Calculated properties

Ca5Sn2N6 in C2/m; r²SCAN; B/G 2.01; longitudinal wave velocity 5.78 km/s; transverse speed of sound 3.16 km/s; mean sound velocity v$_{m}$ 3.53 km/s; characteristic Debye temperature Θ 412 K; κ$_{min}$ 1.0 W m-1 K-1
SnHfSr$_{2}$O$_{6}$ in P2$_{1}$/c; r²SCAN; B/G 1.82; longitudinal wave velocity 6.41 km/s; transverse speed of sound 3.61 km/s; mean sound velocity v$_{m}$ 4.02 km/s; characteristic Debye temperature Θ 503 K; κ$_{min}$ 1.3 W m-1 K-1
Pr$_{4}$B$_{4}$O$_{11}$F$_{2}$ in C2/c; r²SCAN; B/G 2.08; longitudinal wave velocity 6.46 km/s; transverse speed of sound 3.49 km/s; mean sound velocity v$_{m}$ 3.90 km/s; characteristic Debye temperature Θ 520 K; κ$_{min}$ 1.5 W m-1 K-1
hexagonal Ba$_5$Al$_5$Bi in P$\bar{6}$m2, #187; r²SCAN (remark: metallic, and in good metals electrons carry most of the heat); B/G 1.47; longitudinal wave velocity 3.53 km/s; transverse speed of sound 2.11 km/s; mean sound velocity v$_{m}$ 2.33 km/s; characteristic Debye temperature Θ 217 K; κ$_{min}$ 0.42 W m-1 K-1
GaAl4Sb5 in Imm2; r2SCAN+rVV10; B/G 1.75; longitudinal wave velocity 4.73 km/s; transverse speed of sound 2.70 km/s; mean sound velocity v$_{m}$ 3.00 km/s; characteristic Debye temperature Θ 290 K; κ$_{min}$ 0.60 W m-1 K-1
ZrFe4Pt in F-43m; r²SCAN (remark: metallic, and in good metals electrons carry most of the heat); B/G 2.09; longitudinal wave velocity 5.25 km/s; transverse speed of sound 2.84 km/s; mean sound velocity v$_{m}$ 3.17 km/s; characteristic Debye temperature Θ 393 K; κ$_{min}$ 1.1 W m-1 K-1
Zn$_{3}$CuCa in Cmcm; r²SCAN (remark: metallic, and in good metals electrons carry most of the heat); B/G 3.70; longitudinal wave velocity 4.01 km/s; transverse speed of sound 1.79 km/s; mean sound velocity v$_{m}$ 2.02 km/s; characteristic Debye temperature Θ 229 K; κ$_{min}$ 0.62 W m-1 K-1
Sc3Cu2Si4 in C2/m; r²SCAN (remark: metallic, and in good metals electrons carry most of the heat); B/G 1.66; longitudinal wave velocity 6.94 km/s; transverse speed of sound 4.01 km/s; mean sound velocity v$_{m}$ 4.46 km/s; characteristic Debye temperature Θ 528 K; κ$_{min}$ 1.3 W m-1 K-1
Nb$_{4}$TiZr in P2/m; r²SCAN (remark: metallic, and in good metals electrons carry most of the heat); B/G 4.01; longitudinal wave velocity 4.92 km/s; transverse speed of sound 2.13 km/s; mean sound velocity v$_{m}$ 2.40 km/s; characteristic Debye temperature Θ 270 K; κ$_{min}$ 0.72 W m-1 K-1
CrMo$_{6}$Nb in Amm2; r²SCAN (remark: metallic, and in good metals electrons carry most of the heat); B/G 2.13; longitudinal wave velocity 6.40 km/s; transverse speed of sound 3.44 km/s; mean sound velocity v$_{m}$ 3.84 km/s; characteristic Debye temperature Θ 459 K; κ$_{min}$ 1.2 W m-1 K-1
La$_{2}$Ca$_{4}$As$_{3}$O$_{2}$ in I4/mmm; r²SCAN (remark: metallic, and in good metals electrons carry most of the heat); B/G 1.64; longitudinal wave velocity 5.24 km/s; transverse speed of sound 3.04 km/s; mean sound velocity v$_{m}$ 3.38 km/s; characteristic Debye temperature Θ 353 K; κ$_{min}$ 0.78 W m-1 K-1
monoclinic Na$_3$ScCl$_6$ in P2$_1$/c, #14; r²SCAN; B/G 1.97; longitudinal wave velocity 4.23 km/s; transverse speed of sound 2.33 km/s; mean sound velocity v$_{m}$ 2.59 km/s; characteristic Debye temperature Θ 270 K; κ$_{min}$ 0.60 W m-1 K-1